Relaxed structures from a DFT study of In on B's site at the B core of the 90° Shockley partial in BAs (F-43m)

They can include metastable forms and reference structures, such as a clean host or a free molecule. Learned potentials proposed many of the starting structures, and made any amorphous part.

The defect in the dipole's cell (As288B287In), relaxed in r2SCAN:
576
Lattice="16.5858 -16.6472 0.0114 18.557 16.6472 -0.0169 0 0 13.5337" pbc="T T T"
As 17.329 -14.206 0.022
B 19.242 -13.498 0.021
As 13.29 -11.447 0.017
As 19.156 -11.426 0.015
B 15.242 -10.742 0.018
B 21.072 -10.704 0.008
As 9.283 -8.686 0.018
As 15.208 -8.66 0.014
As 21.042 -8.651 0.007
B 17.165 -7.969 0.012
As 17.185 -5.892 0.012
As 22.987 -5.913 0.002
B 24.932 -5.257 0.019
B 7.25 -5.176 0.011
B 13.274 -5.181 0.005
B 19.147 -5.203 0.008
As 24.964 -3.207 0.03
As 7.186 -3.086 0.009
As 19.231 -3.129 0.008
B 3.165 -2.434 0.006
B 21.201 -2.448 0
As 15.592 -0.336 0.015
B 0.981 0.354 0.031
B 17.571 0.354 0
As 17.8 2.426 0.006
As 29.998 2.375 0.017
As 6.497 2.49 0.002
As 12.089 2.583 0.011
B 25.824 3.012 0.035
B 19.787 3.119 0.004
B 31.941 3.124 0.011
B 14.021 3.196 0.002
As 25.848 5.129 0.017
As 14.084 5.241 0.005
As 19.889 5.193 0.005
B 27.839 5.84 0.006
B 16.024 5.911 0.003
B 21.871 5.873 0.009
As 16.051 7.968 0.004
As 21.9 7.958 0.007
B 12.189 8.644 0.012
B 23.87 8.649 0.012
B 17.989 8.66 0.001
As 12.179 10.681 0.03
As 17.966 10.729 0
As 23.849 10.746 0.004
B 14.1 11.376 -0.005
B 19.898 11.429 -0.002
As 19.804 13.505 -0.01
B 15.933 14.179 -0.008
B 26.904 -2.581 0.109
As 2.979 -0.342 0.062
B 6.751 0.388 0.079
B 11.632 0.61 0.268
As 27.211 -0.587 0.41
B 9.975 0.677 0.924
As 10.446 -3.088 1.37
As 29.488 -0.555 1.545
As 9.337 2.617 1.472
B 10.303 -5.167 1.621
B 12.447 -2.349 1.65
B 7.361 5.978 1.637
As 14.41 -14.216 1.711
B 16.336 -13.503 1.713
As 16.24 -11.431 1.708
As 22.042 -11.398 1.69
B 12.26 -10.789 1.709
B 18.176 -10.733 1.706
As 12.241 -8.68 1.7
As 18.14 -8.662 1.703
As 23.93 -8.642 1.676
B 8.288 -7.967 1.712
B 14.216 -7.973 1.707
B 20.081 -7.964 1.7
B 25.873 -7.998 1.693
As 25.872 -5.972 1.704
As 14.235 -5.878 1.707
As 20.098 -5.899 1.7
As 8.28 -5.841 1.699
B 16.219 -5.195 1.705
B 22.046 -5.217 1.696
As 22.114 -3.151 1.697
As 4.164 -3.115 1.687
As 16.305 -3.114 1.706
B 29.697 -2.58 1.697
B 24.065 -2.49 1.714
B 6.086 -2.388 1.698
B 18.293 -2.427 1.7
As 18.487 -0.353 1.69
As 24.238 -0.408 1.682
As 12.75 -0.263 1.746
B 20.487 0.342 1.667
B 33.228 0.346 1.685
B 14.713 0.374 1.714
As 20.745 2.41 1.689
As 3.641 2.452 1.704
As 14.913 2.453 1.698
B 28.873 2.981 1.705
B 16.872 3.13 1.698
B 22.78 3.073 1.692
B 5.519 3.192 1.683
B 11.204 3.336 1.673
As 28.829 5.117 1.697
As 16.967 5.202 1.696
As 22.855 5.162 1.697
As 11.213 5.333 1.687
B 24.858 5.828 1.717
B 18.926 5.889 1.696
B 13.151 5.952 1.695
As 24.87 7.946 1.704
As 13.161 7.983 1.703
As 18.958 7.964 1.695
B 15.09 8.663 1.696
B 20.913 8.653 1.696
As 15.068 10.715 1.697
As 20.889 10.735 1.693
B 16.987 11.42 1.692
B 22.837 11.441 1.692
As 16.908 13.486 1.687
B 18.814 14.199 1.689
As 18.612 16.29 1.698
B 27.802 -5.318 1.754
As 27.796 -3.291 1.798
B 3.957 0.372 1.768
As 26.739 2.313 1.776
As 6.021 -0.281 1.864
B 26.194 0.284 1.938
As 9.951 0.093 2.963
B 8.354 3.289 3.231
In 9.235 -2.23 3.331
As 32.276 -0.384 3.344
B 23.305 0.305 3.344
B 30.235 0.31 3.317
As 8.331 5.309 3.306
As 17.334 -14.206 3.404
B 19.245 -13.494 3.405
As 13.285 -11.454 3.398
As 19.155 -11.428 3.397
B 15.24 -10.747 3.398
B 21.074 -10.722 3.389
As 9.279 -8.684 3.401
As 15.206 -8.664 3.396
As 21.04 -8.666 3.388
B 11.254 -7.959 3.388
B 17.165 -7.971 3.394
B 22.969 -7.977 3.375
As 17.185 -5.895 3.394
As 22.972 -5.94 3.385
As 11.264 -5.841 3.375
B 24.913 -5.315 3.39
B 7.228 -5.19 3.408
B 13.259 -5.162 3.4
B 19.146 -5.204 3.391
As 24.928 -3.297 3.397
As 30.635 -3.208 3.408
As 6.927 -3.116 3.42
As 13.317 -3.065 3.409
As 19.229 -3.131 3.389
B 3.167 -2.437 3.405
B 15.348 -2.407 3.404
B 21.19 -2.445 3.385
As 21.353 -0.37 3.371
As 2.964 -0.344 3.416
As 15.559 -0.332 3.436
B 0.99 0.355 3.392
B 17.569 0.353 3.407
B 11.877 0.482 3.431
As 17.801 2.424 3.391
As 23.715 2.363 3.414
As 29.967 2.383 3.377
As 12.074 2.538 3.369
As 6.476 2.552 3.384
B 19.79 3.111 3.385
B 31.928 3.114 3.378
B 14.008 3.179 3.39
As 25.842 5.125 3.435
As 14.079 5.232 3.387
As 19.888 5.187 3.386
B 27.839 5.836 3.397
B 16.021 5.903 3.388
B 21.868 5.863 3.387
B 10.252 5.977 3.373
As 21.893 7.947 3.387
As 10.25 8 3.386
As 16.048 7.962 3.387
B 12.193 8.643 3.4
B 23.859 8.634 3.392
B 17.986 8.656 3.388
As 12.186 10.673 3.421
As 17.963 10.726 3.385
As 23.833 10.723 3.388
B 14.098 11.386 3.396
B 19.896 11.424 3.386
As 19.805 13.499 3.383
B 15.93 14.181 3.377
B 26.824 -2.593 3.506
B 25.814 3.006 3.477
B 6.938 0.552 3.691
As 26.515 -0.591 3.81
B 8.589 0.625 4.392
As 24.226 -0.564 4.929
As 9.183 2.568 4.939
B 33.218 0.344 5.048
B 7.372 5.96 5.027
As 14.395 -14.22 5.09
B 16.328 -13.509 5.094
As 16.235 -11.436 5.092
As 22.042 -11.392 5.087
B 12.284 -10.756 5.089
B 18.172 -10.738 5.089
As 12.256 -8.663 5.083
As 18.136 -8.667 5.087
As 23.935 -8.648 5.062
B 8.284 -7.976 5.096
B 14.224 -7.964 5.087
B 20.076 -7.973 5.081
B 25.872 -7.982 5.086
As 25.871 -5.953 5.095
As 8.278 -5.856 5.098
As 14.243 -5.876 5.086
As 20.089 -5.913 5.082
B 27.806 -5.303 5.123
B 10.299 -5.192 5.116
B 16.225 -5.195 5.085
B 22.031 -5.24 5.076
As 22.083 -3.191 5.077
As 4.139 -3.138 5.127
As 16.315 -3.117 5.087
B 24.023 -2.576 5.073
B 29.656 -2.505 5.087
B 6.038 -2.398 5.14
B 18.3 -2.426 5.082
As 18.498 -0.351 5.09
As 29.478 -0.412 5.056
B 20.477 0.347 5.071
B 3.844 0.369 5.12
B 14.589 0.375 5.145
As 14.894 2.447 5.09
As 20.732 2.416 5.083
As 3.64 2.458 5.087
B 16.865 3.123 5.083
B 22.749 3.095 5.084
B 28.954 3.085 5.097
B 5.528 3.208 5.085
B 11.136 3.192 5.057
As 11.178 5.249 5.063
As 16.963 5.198 5.081
As 22.844 5.175 5.085
As 28.88 5.172 5.085
B 24.843 5.849 5.103
B 13.124 5.91 5.08
B 18.925 5.883 5.08
As 13.146 7.957 5.088
As 18.956 7.958 5.08
As 24.864 7.953 5.09
B 15.083 8.642 5.079
B 20.91 8.644 5.081
As 15.068 10.695 5.078
As 20.883 10.725 5.081
B 16.985 11.416 5.077
B 22.828 11.425 5.086
As 16.911 13.488 5.073
B 18.82 14.198 5.077
As 18.625 16.29 5.062
As 27.795 -3.273 5.159
B 12.4 -2.356 5.163
As 5.795 -0.297 5.17
As 12.509 -0.25 5.239
As 26.987 2.347 5.165
As 10.43 -3.123 5.287
B 27.529 0.307 5.325
As 8.701 -0.277 6.404
B 9.151 -2.353 6.748
As 21.432 -0.378 6.728
As 32.353 -0.377 6.75
B 23.484 0.305 6.7
B 30.411 0.305 6.717
As 23.754 2.371 6.745
B 8.344 3.283 6.668
As 8.319 5.301 6.72
As 17.33 -14.206 6.789
B 19.244 -13.498 6.788
As 13.29 -11.447 6.785
As 19.156 -11.427 6.781
B 15.242 -10.742 6.785
B 21.073 -10.706 6.774
As 9.282 -8.689 6.79
As 15.207 -8.66 6.781
As 21.043 -8.652 6.773
B 11.267 -7.998 6.789
B 17.165 -7.968 6.779
B 22.977 -7.961 6.757
As 11.287 -5.909 6.782
As 17.185 -5.892 6.779
As 22.987 -5.914 6.768
B 24.932 -5.257 6.785
B 7.247 -5.182 6.788
B 13.276 -5.184 6.783
B 19.147 -5.203 6.775
As 24.964 -3.207 6.795
As 30.635 -3.224 6.763
As 7.18 -3.092 6.782
As 13.393 -3.089 6.802
As 19.231 -3.129 6.775
B 3.163 -2.436 6.816
B 15.389 -2.415 6.791
B 21.201 -2.448 6.766
As 2.981 -0.341 6.833
As 15.586 -0.338 6.791
B 0.982 0.354 6.8
B 6.757 0.383 6.836
B 17.568 0.353 6.771
As 17.798 2.425 6.776
As 29.998 2.375 6.784
As 6.499 2.485 6.768
As 12.069 2.562 6.788
B 25.824 3.011 6.803
B 19.786 3.118 6.773
B 31.94 3.124 6.777
B 14.006 3.183 6.774
As 25.848 5.128 6.785
As 14.077 5.232 6.775
As 19.888 5.192 6.774
B 27.839 5.838 6.774
B 16.019 5.905 6.772
B 21.87 5.871 6.777
B 10.249 5.956 6.751
As 10.25 7.984 6.759
As 16.048 7.964 6.773
As 21.899 7.956 6.776
B 12.188 8.642 6.781
B 23.868 8.646 6.781
B 17.986 8.657 6.771
As 12.179 10.68 6.798
As 17.964 10.727 6.771
As 23.847 10.742 6.777
B 14.099 11.375 6.763
B 19.897 11.427 6.774
As 19.802 13.504 6.783
B 15.932 14.179 6.762
B 26.904 -2.581 6.874
B 11.613 0.578 7.062
As 27.211 -0.587 7.176
B 9.96 0.57 7.759
As 29.487 -0.555 8.312
As 9.331 2.548 8.288
As 23.929 -8.641 8.445
B 10.283 -5.139 8.428
As 10.302 -3.013 8.404
As 24.239 -0.408 8.449
B 20.49 0.343 8.434
B 5.521 3.191 8.45
B 11.182 3.313 8.448
B 7.361 5.979 8.409
As 14.411 -14.218 8.477
B 16.337 -13.504 8.48
As 16.241 -11.432 8.474
As 22.043 -11.398 8.456
B 12.263 -10.798 8.481
B 18.177 -10.734 8.472
As 12.246 -8.695 8.477
As 18.141 -8.663 8.468
B 8.289 -7.971 8.481
B 14.218 -7.977 8.477
B 20.082 -7.964 8.465
B 25.872 -7.998 8.461
As 25.871 -5.971 8.471
As 14.24 -5.881 8.479
As 20.099 -5.9 8.465
As 8.288 -5.847 8.472
B 27.8 -5.317 8.521
B 16.223 -5.197 8.475
B 22.046 -5.215 8.461
As 22.116 -3.15 8.462
As 4.229 -3.107 8.49
As 16.319 -3.115 8.483
B 29.695 -2.581 8.463
B 24.066 -2.49 8.48
B 6.19 -2.371 8.503
B 12.399 -2.352 8.456
B 18.302 -2.427 8.471
As 18.49 -0.353 8.458
As 12.737 -0.279 8.533
B 33.228 0.345 8.452
B 3.966 0.372 8.533
B 14.704 0.369 8.491
As 26.739 2.312 8.543
As 14.905 2.445 8.468
As 20.748 2.411 8.457
As 3.643 2.452 8.472
B 28.873 2.979 8.472
B 16.867 3.128 8.467
B 22.782 3.074 8.459
As 28.83 5.114 8.465
As 16.965 5.199 8.464
As 22.858 5.165 8.464
As 11.204 5.316 8.457
B 24.859 5.83 8.486
B 13.142 5.94 8.463
B 18.926 5.891 8.464
As 24.875 7.949 8.473
As 13.156 7.975 8.471
As 18.96 7.966 8.464
B 15.085 8.658 8.464
B 20.918 8.66 8.465
As 15.065 10.712 8.465
As 20.9 10.743 8.465
B 16.984 11.418 8.462
B 22.854 11.452 8.468
As 16.903 13.485 8.459
B 18.807 14.197 8.466
As 18.612 16.289 8.466
As 27.795 -3.291 8.565
As 6.039 -0.27 8.63
B 26.194 0.284 8.704
As 9.853 -0.233 9.797
B 8.352 3.283 10.007
B 22.966 -7.971 10.139
As 11.262 -5.847 10.142
B 9.408 -2.296 10.068
As 21.356 -0.369 10.137
As 32.274 -0.385 10.111
B 23.307 0.306 10.111
B 30.234 0.309 10.084
As 29.967 2.381 10.144
As 12.031 2.489 10.135
B 31.93 3.109 10.145
As 8.329 5.307 10.075
B 10.249 5.977 10.139
As 19.817 13.5 10.149
B 15.923 14.18 10.144
As 17.335 -14.207 10.171
B 19.245 -13.494 10.172
As 13.289 -11.463 10.165
As 19.154 -11.428 10.163
B 15.241 -10.75 10.165
B 21.073 -10.722 10.155
As 9.281 -8.689 10.169
As 15.21 -8.668 10.164
As 21.039 -8.665 10.154
B 11.255 -7.967 10.157
B 17.168 -7.974 10.161
As 17.189 -5.898 10.161
As 22.971 -5.936 10.151
B 24.912 -5.313 10.156
B 13.258 -5.162 10.168
B 19.15 -5.205 10.157
B 7.305 -5.115 10.17
As 24.928 -3.296 10.163
As 30.63 -3.208 10.175
As 13.322 -3.062 10.177
As 19.239 -3.132 10.156
As 7.293 -2.977 10.167
B 3.187 -2.436 10.171
B 15.356 -2.406 10.171
B 21.197 -2.445 10.152
As 2.972 -0.343 10.182
As 15.565 -0.331 10.204
B 0.994 0.354 10.158
B 11.798 0.403 10.206
B 17.574 0.354 10.173
As 17.804 2.427 10.157
As 23.717 2.363 10.181
As 6.473 2.556 10.157
B 25.814 3.006 10.244
B 13.981 3.147 10.155
B 19.795 3.116 10.151
As 25.843 5.125 10.202
As 14.064 5.213 10.154
As 19.894 5.195 10.153
B 27.84 5.833 10.165
B 16.012 5.893 10.154
B 21.878 5.877 10.154
As 10.249 7.999 10.152
As 16.044 7.956 10.154
As 21.911 7.969 10.154
B 12.191 8.642 10.166
B 17.985 8.654 10.154
B 23.887 8.67 10.159
As 12.184 10.672 10.187
As 17.964 10.725 10.152
As 23.881 10.782 10.154
B 14.095 11.385 10.162
B 19.899 11.425 10.153
B 26.824 -2.593 10.273
B 6.928 0.561 10.459
As 26.515 -0.591 10.576
B 8.572 0.562 11.171
As 24.227 -0.564 11.696
As 9.192 2.535 11.686
As 12.261 -8.676 11.842
As 23.932 -8.639 11.824
B 20.076 -7.973 11.848
As 14.247 -5.879 11.849
As 20.09 -5.913 11.849
B 16.229 -5.196 11.85
B 22.032 -5.239 11.843
B 10.277 -5.136 11.834
As 22.085 -3.19 11.845
As 16.329 -3.118 11.846
As 10.292 -3.007 11.779
B 24.024 -2.576 11.841
B 18.31 -2.426 11.844
As 29.477 -0.412 11.823
B 20.48 0.348 11.836
B 33.218 0.344 11.814
As 20.735 2.418 11.848
B 16.867 3.125 11.846
B 11.133 3.191 11.819
As 11.176 5.247 11.825
As 16.965 5.199 11.846
B 13.122 5.908 11.845
B 18.928 5.887 11.845
B 7.365 5.974 11.784
As 18.961 7.963 11.844
B 15.081 8.641 11.844
B 20.918 8.654 11.846
As 15.067 10.694 11.844
As 20.897 10.736 11.842
B 16.983 11.416 11.841
B 22.848 11.44 11.844
As 16.907 13.488 11.834
B 18.815 14.198 11.834
As 18.625 16.29 11.826
As 14.396 -14.222 11.857
B 16.329 -13.51 11.861
As 16.236 -11.437 11.859
As 22.039 -11.388 11.854
B 12.288 -10.764 11.852
B 18.173 -10.739 11.856
As 18.137 -8.668 11.854
B 8.288 -7.973 11.86
B 14.227 -7.968 11.851
B 25.87 -7.98 11.851
As 25.871 -5.952 11.862
As 8.289 -5.851 11.856
B 27.805 -5.302 11.889
As 27.793 -3.272 11.926
As 4.211 -3.125 11.854
B 29.654 -2.505 11.855
B 6.151 -2.373 11.857
B 12.35 -2.341 11.886
As 18.504 -0.351 11.855
As 5.802 -0.288 11.94
B 3.846 0.369 11.888
B 14.592 0.378 11.907
As 26.987 2.346 11.932
As 14.896 2.447 11.853
As 3.639 2.458 11.854
B 22.751 3.097 11.85
B 28.954 3.083 11.864
B 5.524 3.212 11.854
As 22.848 5.179 11.851
As 28.881 5.169 11.851
B 24.845 5.854 11.869
As 13.145 7.955 11.853
As 24.87 7.961 11.855
As 12.513 -0.247 12
B 27.528 0.306 12.093
As 8.694 -0.259 13.175
B 9.151 -2.336 13.377
B 8.335 3.303 13.395
B 11.267 -7.994 13.524
B 22.976 -7.959 13.524
As 11.284 -5.9 13.504
As 30.636 -3.223 13.529
As 13.391 -3.087 13.524
B 15.39 -2.414 13.529
As 21.432 -0.378 13.495
As 32.353 -0.377 13.516
B 23.484 0.305 13.467
B 30.412 0.305 13.484
As 23.754 2.371 13.512
As 8.314 5.315 13.467
B 10.249 5.96 13.512
As 10.25 7.987 13.523
